First-principles data

Within optB88-vdW//rev-vdW-DF2, the reaction AlH2(hfac)* → AlH2* + hfac* on Al-terminated θ-CuAl2(001) (hfac: hexafluoroacetylacetonate) (remark: this method puts whole depositions too far uphill; the surface itself rearranges) is found to have a reaction energy at infinite separation of the adsorbed species of -0.13 eV.